{"compound": "CrZn3N4", "space_group": "Pmn21", "method": "r2SCAN", "calculated band gap [eV]": 1.30}
{"compound": "NaSr2SbS4", "space_group": "Cm", "method": "HSE06", "calculated band gap [eV]": 1.98}
{"compound": "AgCu2P6", "space_group": "P21/c", "method": "r2SCAN", "calculated band gap [eV]": 0.87}
{"compound": "BeB2S4", "space_group": "I-4", "method": "HSE06", "calculated band gap [eV]": 3.31}
{"compound": "AlMoP", "space_group": "P4/nmm", "method": "HSE06", "calculated band gap [eV]": 0.00}
{"compound": "OsCoRe3", "space_group": "P21/m", "method": "r2SCAN", "calculated band gap [eV]": 0.00}
{"compound": "NO2F", "space_group": "Aea2", "method": "r²SCAN+rVV10", "calculated band gap [eV]": 5.10}
{"compound": "Cs2ScH2P2O6F", "space_group": "P-3m1", "method": "HSE06", "calculated band gap [eV]": 6.60}